Computed values

According to r2SCAN+rVV10, a C atom (bonded to H, 2 C and Ir; one of 6 alike) of intact adsorbed (1,3-cyclohexadiene)(methylcyclopentadienyl)iridium on uncovered (111) face of iridium (coverage = 0.98/nm2) (remark: partly dissociated, with a bond stretched by over 18%) has a bonded C–H distance of 1.09 Å, a smallest bonded C–C distance of 1.43 Å, a largest bond length d(C–C) of 1.51 Å, a bonded C–Ir distance of 2.17 Å and a height z (z = 0 at the top heavy atom of the adsorbate-free surface) of 3.9 Å. At the PBEsol at r2SCAN's lattice level, the C-H pair (C(O)–H(i)) in low quartz (silicon dioxide) (defect charge +1, C1 point symmetry) shows a C-H bond distance at the defect site of 1.108 Å. According to r2SCAN+rVV10, a C atom (bonded to 3 H and C) of intact adsorbed acetic acid on bare GaAs(110) (coverage 0.74 per nm²) has a bonded C–H distance of 1.09 Å, a d_C-C of 1.48 Å and a height z (z = 0 at the top heavy atom of the adsorbate-free surface) of 2.7 Å. At the r2SCAN+rVV10 level, a C atom (bonded to H, C and S, and to Ti of the surface; one of 2 alike) of intact adsorbed thiophene on bare, unpassivated (100) TiN (coverage = 0.86/nm2) shows a bonded C–H distance of 1.09 Å, a d_C-C of 1.47 Å, a bonded C–S distance of 1.85 Å, a r(C_ads–Ti_surf) of 2.27 Å and a height z (z = 0 at the top heavy atom of the adsorbate-free surface) of 2.2 Å. According to r²SCAN, C on O's site next to interstitial H in alpha-Al2O3 (R-3c) (charge +3, C1 symmetry) has a C-H bond distance at the defect site of 1.063 Å and a net spin magnetic moment of 0 μ_B. At the r2SCAN+rVV10 level, a C atom (bonded to 3 H and C; one of 8 alike) of gaseous tetraisopropoxotitanium (Ti(OiPr)4) (gas phase, single molecule) shows a bonded C–H distance of 1.09 Å and a d_C-C of 1.52 Å. According to r2SCAN+rVV10, a C atom (in C5H5; bonded to H and 2 C, and to W of the surface; C-C 1.47 to 1.49 Å, C-surface W 2.14 Å; one of 2 alike) of the adsorbed product of the step RuCp2 → Ru(C5H5)* + C5H5* on uncovered (110) face of tungsten (coverage = 0.88/nm2) (remark: the product may have lower forms) has a bonded C–H distance of 1.08 Å and a height z (z = 0 at the top heavy atom of the adsorbate-free surface) of 2.2 Å. According to PBEsol at r2SCAN's lattice, the C-H pair (C(i)–H(i)) in silicon (Si) (defect charge -1, C1 point symmetry) has a bond length r(C–H) at the defect centre (64-site cell, one-point Brillouin-zone sampling) of 1.121 Å. According to r2SCAN+rVV10, a C atom (bonded to 2 H and 2 C; C-C 1.52 Å) of gaseous butylamine (BuNH2) (gas phase, single molecule) has a bonded C–H distance of 1.10 Å. At the r2SCAN+rVV10 level, a C atom (bonded to H and 2 O) of intact adsorbed HCOOH on hydroxylated monoclinic HfO2(-111), with 2.3 terminal OH and 2.3 bridging OH per nm² (coverage 0.76 per nm²) (remark: at best metastable, as a reacted form is lower) shows a bonded C–H distance of 1.09 Å, a min. C-O bond distance of 1.23 Å, a largest bond length d(C–O) of 1.29 Å and a height z (z = 0 at the top heavy atom of the adsorbate-free surface) of 1.2 Å. At the r2SCAN+rVV10 level, a C atom (bonded to 3 H and C; one of 3 alike) of intact adsorbed (2,4-dimethylpentadienyl)(ethylcyclopentadienyl)ruthenium on uncovered (110) face of molybdenum (coverage = 0.89/nm2) (remark: partly dissociated, with a bond stretched by over 18%) shows a bonded C–H distance of 1.09 Å, a d_C-C of 1.53 Å and a height z (z = 0 at the top heavy atom of the adsorbate-free surface) of 6.0 Å. According to r2SCAN+rVV10, a C atom (bonded to H and 2 C; one of 5 alike) of intact adsorbed MgCp2 on bare, unpassivated (10-10) AlN (coverage = 1.08/nm2) (remark: partly dissociated, with a bond stretched by over 18%) has a bonded C–H distance of 1.07 Å, a d_C-C of 1.41 Å and a height z (z = 0 at the top heavy atom of the adsorbate-free surface) of 2.2 Å. According to r2SCAN+rVV10, a C atom (bonded to 3 H and In) of intact adsorbed InMe3 on bare, unpassivated (110) RuAl (coverage = 1.00/nm2) (remark: at best metastable, as a reacted form is lower) has a bonded C–H distance of 1.09 Å, a bonded C–In distance of 2.18 Å and a height z (z = 0 at the top heavy atom of the adsorbate-free surface) of 3.5 Å. At the r2SCAN+rVV10 level, a C atom (bonded to H, C and 2 Co) of gaseous dicobalt hexacarbonyl tert-butylacetylene (CCTBA) (gas phase, single molecule) shows a bonded C–H distance of 1.08 Å, a d_C-C of 1.34 Å and a bonded C–Co distance of 1.94 Å. At the r2SCAN+rVV10 level, a C atom (bonded to 3 H and Si; one of 3 alike) of intact adsorbed trimethyl(pyrrolidino)silane on uncovered (0001) face of ruthenium (coverage = 0.99/nm2) shows a bonded C–H distance of 1.09 Å, a bonded C–Si distance of 1.88 Å and a height z (z = 0 at the top heavy atom of the adsorbate-free surface) of 5.2 Å. At the r2SCAN+rVV10 level, a C atom (bonded to 2 H, N and C; one of 2 alike) of intact adsorbed HNEt2 on clean Si-Co-Si trilayer-terminated CoSi2(111) (coverage = 0.91/nm2) shows a bonded C–H distance of 1.09 Å, a bonded C–N distance of 1.50 Å, a d_C-C of 1.51 Å and a height z (z = 0 at the top heavy atom of the adsorbate-free surface) of 2.6 Å. According to r2SCAN+rVV10, a C atom (in C2H5S; bonded to 2 H, C and S) of the adsorbed product of the step OH* + EtSH → SEt* + H2O on hydroxyl-covered wurtzite-type ZnO(0001) bearing 5.6 bridge-bonded OH groups per square nanometer (coverage = 0.92/nm2) (remark: the slab has an unscreened polarization field; the product may have lower forms) has a bonded C–H distance of 1.09 Å, a d_C-C of 1.52 Å, a bonded C–S distance of 1.83 Å and a height z (z = 0 at the top heavy atom of the adsorbate-free surface) of 1.8 Å. According to r2SCAN+rVV10, a C atom (bonded to H and 2 C, and to Ti of the surface) of intact adsorbed HfCp(NMe2)3 on bare C54-TiSi2(001) (coverage 0.64 per nm²) (remark: the thin slab distorts; the surface is metastable, as it has a lower form; partly dissociated, with a bond stretched by over 18%) has a bonded C–H distance of 1.09 Å, a smallest bonded C–C distance of 1.41 Å, a largest bond length d(C–C) of 1.42 Å, a r(C_ads–Ti_surf) of 2.43 Å and a height z (z = 0 at the top heavy atom of the adsorbate-free surface) of 2.5 Å. At the r2SCAN+rVV10 level, a C atom (in C2H5S; bonded to 2 H, C and S) of reacted EtSH (split into C2H5S (on Ga) and H (on N)) on bare, unpassivated (10-10) GaN (coverage = 1.01/nm2) (remark: other products may be lower) shows a bonded C–H distance of 1.09 Å, a d_C-C of 1.52 Å, a bonded C–S distance of 1.83 Å and a height z (z = 0 at the top heavy atom of the adsorbate-free surface) of 2.8 Å. According to r2SCAN+rVV10, a C atom (bonded to 3 H and O) of intact adsorbed MeOH on amorphous InGaZnO4 with 6.9 OH per nm² (coverage 0.86 per nm²) (remark: one small patch, and a learned potential made the glass; the surface is metastable, as it has a lower form; at best metastable, as a reacted form is lower) has a bonded C–H distance of 1.09 Å, a bonded C–O distance of 1.43 Å and a height z (z = 0 at the top heavy atom of the adsorbate-free surface) of 0.4 Å. At the r2SCAN+rVV10 level, a C atom (in C2H5; bonded to 3 H and C) of reacted ZnEt2 (split into C2H5Zn (on Ni and Si) and C2H5 (on Si)) on bare NiSi(010), in the setting Pnma, whose b is the shortest axis (coverage 0.44 per nm²) (remark: the thin slab distorts; the surface is metastable, as it has a lower form; other products may be lower) shows a bonded C–H distance of 1.09 Å, a d_C-C of 1.53 Å and a height z (z = 0 at the top heavy atom of the adsorbate-free surface) of 2.6 Å. At the r2SCAN+rVV10 level, a C atom (in C2H5S; bonded to 2 H, C and S) of reacted EtSH (split into C2H5S (on Ga) and H (on O)) on bare (010) face of beta-Ga2O3 (coverage = 0.73/nm2) (remark: the surface is metastable, as it has a lower form; other products may be lower) shows a bonded C–H distance of 1.09 Å, a d_C-C of 1.52 Å, a bonded C–S distance of 1.84 Å and a height z (z = 0 at the top heavy atom of the adsorbate-free surface) of 2.5 Å. According to r2SCAN+rVV10, a C atom (in C5H5Ru; bonded to H, 2 C and Ru; one of 5 alike) of the adsorbed product of the step RuCp2 → Ru(C5H5)* + C5H5* on bare Rh(111) (coverage 1.01 per nm²) (remark: the product may have lower forms) has a bonded C–H distance of 1.08 Å, a d_C-C of 1.43 Å, a bonded C–Ru distance of 2.23 Å and a height z (z = 0 at the top heavy atom of the adsorbate-free surface) of 3.7 Å. According to r2SCAN+rVV10, a C atom (bonded to 2 H, O and C; one of 5 alike) of gaseous pentaethoxotantalum (Ta(OEt)5) (gas phase, single molecule) has a bonded C–H distance of 1.10 Å, a bonded C–O distance of 1.40 Å and a d_C-C of 1.52 Å.